DFT results

Formula; Space group; System; Functional; Remark; Result
Al₁₂AuY₄(1 1 0); Im-3m; terminated by 2 Al over Y₂Al₂ and, on the other side, terminated by 2 Al over Y₂AuAl₂; r²SCAN; -; "γ_avg 1.29 J m-2; mean tensile surface stress averaged over in-plane directions 0.3 N/m"
Ba3Au2In4; C2/m; (20-1) surface, ending in Ba over In; r²SCAN; -; work function Φ 2.9 eV
ordered TiPtSn₀.₅Si₀.₅; Pm; point defect V(Sn), site 1b at 0.37 0.5 0.62; r²SCAN with HSE06 band edges; further charges may be stable; "number of unpaired spins in charge state +2 0.00; number of unpaired spins in charge state +1 1; number of unpaired spins in charge state -2 2; number of unpaired spins in charge state -3 1"
Ni₃Rh₃S₈; R-3m; isolated Al impurity; r²SCAN; "it replaces Ni; with a chemical potential of -0.58 eV for the replaced atom"; ΔH_sol (elemental solute reference) -2.26 eV
Sr₁.₃Ba₀.₇CuO₃; Immm; configurationally random alloy; r²SCAN; -; mean magnitude of ms(Cu) inside atomic spheres 0.44 μB
MgO₃V; Cmcm; point defect v(O) (q = 0), site 4c at 0 0.27 0.25, O-rich; r²SCAN+U; -; ΔM_tot 2 μB
Cu₃PSe₄(1 0 1); I-42m; terminated by half a layer of Cu over Se and Cu, from the bulk band edges; HSE06; -; electron affinity (EA) 4.1 eV
Ag₂GeTe₃(1 1 -1); Cc; terminated by Ag over Ag and Te, from the bulk band edges; r²SCAN+rVV10; -; electron affinity (EA) 5.0 eV
Ag2BeSnSe4; I-4; Ag vacancy, site 2a at 0 0 0; r²SCAN+rVV10 with HSE06 band edges; -; "acceptor level (0/-) above Ev 0.06 eV; acceptor level (0/-) below Ec 1.37 eV"
Ag₂GeHgS₄; I-42m; point defect Ag(Hg), in the growth that favours it most; r²SCAN with HSE06 band edges; -; "defect formation energy of the +1 charge state for EF at the valence band edge 0.90 eV; defect formation energy of the 0 charge state for EF at the valence band edge 0.80 eV; defect formation energy of the -1 charge state for EF at the valence band edge 0.84 eV"
Ba2Ho(BO3)2Cl; P21/m; Cl vacancy; HSE06; 4f levels left out; "donor level (+/0) above Ev 4.19 eV; donor level (+/0) below Ec 1.62 eV; acceptor level (0/-) above Ev 4.98 eV; acceptor level (0/-) below Ec 0.84 eV"
2H delafossite AgCoO₂; -; interstitial Ag (Agᵢ) diffusion, ion charge: 1, path: the easiest that leads in all three directions; r²SCAN+U on a learned potential's paths; -; migration energy for three-dimensional diffusion 5.69 eV